Computed values

* silicon carbide in F4̄3m, no. 216, Nb_Si at the C-core Lomer edge dislocation, Burgers vector 1/2⟨110⟩, line along ⟨110⟩, glide plane (001), core structure: 5/7 ring, one defect per 12.3 Å of line: DFT (r2SCAN) (remark: this method missed its lab check in Si; the crystal between the cell's cores is strongly sheared) binding energy to the dislocation (positive if they attract, charge +1) 1.35 eV